According to HISS, a C dangling bond (backed by three Si) near the interface of SiO2 on 4H-SiC(1-100) (1.2 Å into the 4H-SiC from interface 2, total charge 0, reaction: C• + H2 → C-H + H) (remark: one path at one site in one model; the same calculation in HSE06 missed its lab check) has an EIS − E(DB⁰) − E(H2, gas) of -0.01 eV, an ETS − E(DB⁰) − E(H2, gas) of 0.81 eV, a final-state energy on the reaction path, measured from the unreacted neutral dangling bond and isolated H2 of 0.08 eV and an energy of the separated products relative to the separated reactants of 0.08 eV.

According to LC-ωPBE, a Si dangling bond (two Si and one O back bonds) near the interface of Al-doped HfO2/SiO2/Si(001) (0.4 Å into the Si from interface 4, the lower (001) face of Si against SiO2, total charge 0, reaction: Si• + H2 → Si-H + H) (remark: one path at one site in one model; the released atom ends up bonded, not free; an end point may not be fully relaxed; the path dips below its start; the reactants have a lower arrangement; the same calculation in HSE06 missed its lab check) has an EIS − E(DB⁰) − E(H2, gas) of 0.25 eV.